First-principles data

With DFT-r2SCAN, we obtain for an In atom (bonded to 5 O; 3.96 Å from the defect) at interstitial H (charge -1; as a hydroxyl; nearest metals In at 2.5 Å, In at 2.7 Å, In at 2.8 Å, In at 3.2 Å and In at 3.3 Å) in amorphous InGaZnO_x (In/Ga/Zn molar ratio 4/1/1) (remark: such values missed their lab check, which had only other elements; a learned potential made the glass; metals trap two of the electrons, and in HSE06 such forms are almost never as stable as charge +1; includes a lasting rearrangement of the glass) a ¹¹⁵In quadrupolar coupling constant C_Q of -309 MHz and a quadrupole asymmetry parameter η of 0.77.
With r2SCAN+rVV10, we obtain for the reaction OH* + MeOH → OMe* + H2O (surface group's replacement) on hydroxylated bixbyite Y2O3(111), with 3.1 bridging OH per nm² (1.94 nm² cell) (remark: not checked against measurements) a binding energy of the reactant to the surface (negative if bound) of -1.15 eV.
With r2SCAN ΔSCF on r2SCAN+rVV10 geometries, we obtain for a surface Mo atom (bonded to 10 Mo, and to F of the adsorbate; 0.1 Å above the adsorbate-free surface's top heavy atom) beside reacted SiMe3F (split into C2H6FSi (on Mo) and CH3 (on Mo)) on bare Mo(110) (coverage 0.89 per nm²) (remark: its lab check passed, but had no case like this; other products may be lower) a Mo 3d5/2 core-level binding energy relative to EF (calibrated against one experimental peak) of 227.85 eV, a Mo 3d5/2 core-level shift with respect to the substrate line of -0.04 eV, a Mo 3d5/2 XPS shift due to initial-state effects, measured from the substrate's own peak of 0.08 eV and a final-state relaxation term in BE(Mo 3d5/2) − BE(substrate Mo 3d5/2) of -0.12 eV.
With HSE06-D3(BJ)//r2SCAN+rVV10, we obtain for the reaction B-N-H* + SiH2Cl2 → B-N-SiH2Cl* + HCl (next cycle's ligand exchange; following N-H* + BCl3 → N-BCl2* + HCl and then N-BCl2* + NH3 → N-BCl(NH2)* + HCl and then N-BCl(NH2)* + NH3 → N-B(NH2)2* + HCl; the grafted B is bonded to one NH of the surface) on β-Si3N4(0001) surface with 6.0 NH2/nm² and 6.0 NH/nm² (in-plane supercell area of 1.50 nm²) a computed energy gap of the unreacted thin slab including surface states of 4.17 eV, a vacuum-referenced highest occupied level of the unreacted slab of -4.92 eV, a lowest unoccupied orbital energy of the unreacted slab on the vacuum scale of -0.75 eV, a computed HOMO–LUMO gap of the thin slab after reaction (including surface states, any gaseous by-product removed) of 4.56 eV, a highest occupied level of the slab relative to the vacuum level after the reaction and removal of any gaseous product of -5.85 eV and a slab ε_LUMO referenced to the vacuum level (after the step, any evolved gas removed) of -1.30 eV.
Calculations on the reaction Cd* + 2 F* + 2 CO(g) → Cd vacancy + CdF2(CO)2(g) at a top Cd atom (originally bonded to 7 F) on (111) surface of CdF2 (surface area of 1.50 nm² per cell) with r2SCAN+rVV10 (remark: not checked against measurements) yield an overall energy of reaction per atom etched of 4.27 eV.
Calculations on Zn on Al's site next to Zn on Al's site in alpha-Al2O3 (space group R-3c) (in its lowest form at each charge) with HSEsol (remark: the supercell may bias an open shell's anisotropy; not checked against measurements) yield a P_min (q = -1, EF at VBM), lowest principal value of the elastic dipole tensor Pij (P > 0 for expansion) of 7.5 eV, a second-largest principal value of the elastic dipole tensor Pij at q = -1 with the Fermi level at the valence band edge (positive sign for expansion) of 17.5 eV and an elastic dipole tensor, max. principal value (q = -1, EF at VBM, > 0 for expansion) of 21.3 eV.
With PBEsol on r2SCAN geometries, we obtain for Ni migration by the vacancy mechanism in W (space group Pm-3n) (on W's site, paired with a vacancy of W) (remark: not checked against measurements) an in-plane migration barrier, (001) plane of 2.87 eV, an upper bound on the barrier to 3D long-range migration, Em of 2.91 eV, an E_saddle,max (solute hops) − E_min (solute–vacancy pair) of 2.84 eV and a binding energy of the solute–vacancy pair (positive values mean binding) of 0.11 eV.
Calculations on Sn substituting for Ru in amorphous Ru46W28N26 (arithmetic mean over sites) with PBEsol on r2SCAN geometries (remark: not checked against measurements; a learned potential made the glass; some hops end in hardly any well; only 1 site gave a value; sites were chosen for an easy hop of the host's atom) yield a vacancy exchange barrier with a neighboring Ru vacancy of 0.09 eV and a ΔQ relative to Ru self-diffusion (ΔEm − Eb, vacancy mechanism, Eb > 0 for attraction) of -1.84 eV.
Calculations on the association complex formed by MoH2(O)Cl2 and BH3 in the gas phase before they exchange ligands to yield MoH3(O)Cl and BH2Cl (spin multiplicity 1) with r2SCAN-D4//ωB97X-D3(BJ) (remark: not checked against measurements) yield a H − H(separated reactants) at 298 K of -84.7 kJ mol⁻¹.
Calculations on polar orthorhombic (Pca21) Hf0.5Zr0.5O2 with Sn on 6.25% of the cation sites ((111) film at +2% biaxial strain, one quasi-random Hf15Zr15Sn2O64 cell, uniform polarization reversal through the tetragonal structure) with HSE06 on r2SCAN+rVV10 geometries yield a computed bandgap energy (at the transition state) of 5.55 eV.
Calculations on a random distribution of B on the Si sublattice of CoSi (cobalt monosilicide) (space group P213, cubic) (12.0 per 100 lattice sites, i.e. 24% of the Si sublattice, ferromagnetic initialization) with DFT-PBEsol yield a minimum interatomic distance r_min for B-B pairs of 1.78 Å, a shortest B–Si distance of 2.40 Å, a shortest B–Co distance of 1.98 Å, a minimum interatomic distance r_min for Si-Si pairs of 2.56 Å, a shortest Si–Co distance of 2.19 Å and a minimum interatomic distance r_min for Co-Co pairs of 2.38 Å.
Calculations on an O atom (bonded to 1 H at 0.96 Å and 1 Si at 1.65 Å with an angle of 115°; bonded to the added H; 1.3 Å into the amorphous SiO2 from the interface) at interstitial H (charge +1; 2.1 Å into the amorphous SiO2 from the interface) in a stack of orthorhombic Hf0.5Zr0.5O2(100)/amorphous SiO2 stack with HSE06 ΔSCF (remark: atoms' shifts narrowly missed their lab check; one small model of the interface; the alloy is an ordered stand-in; includes this model's interface dipole) yield a chemical shift of the O 1s line relative to its mean in defect-free orthorhombic Hf0.5Zr0.5O2 of 2.19 eV.
Calculations on OH adsorbed on Rh(111) precovered with 3.0 PF3 per nm² (1.01 nm² cell) with RPBE//rev-vdW-DF2 (remark: the same calculation in rev-vdW-DF2 missed its lab check on clean surfaces) yield a formation energy referenced to gas-phase H2O and H2 of 0.55 eV and a change in E_ads with respect to the pristine surface (positive = less strongly bound) of 0.02 eV.
Calculations on the aqueous-phase reaction of SiF3(OSiF3) with H3PO4 to form SiF3(OP(O)(OH)2) and SiF3(OH) (solutes in molecular (undissociated) form, 1 M in pure water, implicit solvation only) with r2SCAN-D4/SMD//B3LYP-D4 (remark: checked against only a few measurements) yield a Gibbs free energy of reaction at 25 °C of 10.1 kJ mol⁻¹.
Calculations on gaseous CrO (name: chromium monoxide) with ωB97M-V//ωB97X-D3(BJ) (remark: a ground state's spin is unsure) yield an electron affinity E(optimized neutral) − E(optimized anion) of 1.17 eV.
With PBEsol ΔSCF on r2SCAN geometries, we obtain for a Zr atom (bonded to 6 O at 2.07 to 2.33 Å and 1 N at 2.35 Å; bonded to the added N; 3.0 Å into the monoclinic ZrO2(010) from the electrode's outer plane) at N on O's site (0.7 Å outside the electrode's outer plane) in a stack of monoclinic ZrO2(010) slab contacted on both sides by TiN(001), with a surplus of 5.5 O atoms nm⁻² (remark: atoms' shifts narrowly missed their lab check; one small model of the interface; includes a wider rearrangement of the stack; atoms move off their sites; without the defect, a final state screened by an electron from the metal, up to 1 eV under the poorly screened one; a final state screened by an electron from the metal, up to 1 eV under the poorly screened one) a Zr 3d CLS vs. the same atom with the defect absent of 0.12 eV, a contribution of initial-state effects to the zirconium 3d XPS shift compared with the same atom without the defect of 0.28 eV and a final-state component of the Zr 3d CLS vs. the same atom in the defect-free cell of -0.16 eV.